With DFT-r2SCAN, we obtain for a complex of a C dopant on a Si site and Li at an interstitial site in alpha-quartz silicon dioxide (P3_221) (minimum-energy configuration at every charge state) (remark: the supercell may bias an open shell's anisotropy; not checked against measurements) a slope of the defect formation energy versus biaxial strain in the (001) plane (tensile positive) for charge state 0 of -35 meV/%, a minimum ∂E_form/∂ε over orientations, uniaxial tension along [100] with lateral relaxation, charge state 0 of -48 meV/% and a rate of change of the formation energy with uniaxial-stress tensile strain along [100], q = 0, highest value over orientations of 10 meV/%.